Simulation summary

formula  symmetry  case  method  remark  result
moncheite (PtTe2)  -  -  DFT-LDA  doubtful  avg. Fermi velocity vF 5.565 10⁵ m/s
NiCoO2  R-3m  on the lattice of PtCoO2  vdW-DF  -  avg. Fermi velocity vF 1.490 10⁵ m/s; largest local magnetic moment (spin contribution) 0.778 μB
hcp Re  -  +3% equibiaxial strain in (11-20), other strain components zero  DFT-LDA  doubtful  avg. Fermi velocity vF 4.784 10⁵ m/s
Heusler SnCo2Ti  -  -  DFT (PBE)  -  avg. Fermi velocity vF 3.530 10⁵ m/s; Hill shear modulus 77.61 GPa; VRH Young's modulus 201.4 GPa; elastic stiffness constant C11 239.3 GPa; elastic stiffness constant C12 129.2 GPa; elastic stiffness constant C44 97.67 GPa
orthorhombic NbTaP2  Pmm2, orthorhombic  +1.6% [010] uniaxial strain, lateral dimensions fixed  DFT (PBE)  doubtful  avg. Fermi velocity vF 3.273 10⁵ m/s
PtNiCu2  R-3m  -  DFT (PBEsol)  -  avg. Fermi velocity vF 4.320 10⁵ m/s; directionally averaged bare plasma frequency 5.879 eV; basal-plane Drude plasma energy ħω_p 6.518 eV; bare c-axis plasma frequency ωp,c 4.327 eV; ρ0λ averaged over transport directions 8.122 10⁻¹⁶ Ω m²; resistivity–mean free path product in the basal plane 6.719 10⁻¹⁶ Ω m²
orthorhombic SnSiGe2  Pmm2, orthorhombic  -  DFT (PBEsol)  -  avg. Fermi velocity vF 10.38 10⁵ m/s
rhombohedral HfBaO2  R3m, rhombohedral  -  DFT (PBEsol)  -  avg. Fermi velocity vF 1.982 10⁵ m/s
niccolite (NiAs)  -  pressurized to 10 GPa  DFT (PBEsol)  doubtful  avg. Fermi velocity vF 5.881 10⁵ m/s
AuTlTe2  I-4m2  -2.25% biaxial strain in the (001) plane  DFT (PBEsol)  -  avg. Fermi velocity vF 6.626 10⁵ m/s; strain energy Es 3.914 meV per atom; mean biaxial stress (tension positive) -0.889 GPa
L12 SiNi3  -  at the lattice parameters of PtNi3  WC  -  avg. Fermi velocity vF 1.552 10⁵ m/s; largest local magnetic moment (spin contribution) 0.000 μB
AuBSe2  P3m1  -  DFT (PBE)  doubtful  avg. Fermi velocity vF 7.832 10⁵ m/s